Calculated properties

| crystal | system | functional | remark | ¹¹⁵In NMR quadrupolar coupling parameter C_Q [MHz] |
|---|---|---|---|---|
| amorphous InGaZnO4 of low density (5.24 g/cm³) | In atom (bonded to 5 O; 2.75 Å from the defect) at an O vacancy holding two H (charge 0; as two H on metals; the missing O was bonded to 2 In and 2 Zn; nearest metals In at 1.9 Å, In at 2.2 Å, Zn at 2.3 Å, Zn at 2.3 Å and Ga at 3.4 Å) | HSE06 on r²SCAN geometries | such values missed their lab check, which had only other elements; a learned potential made the glass | 273 |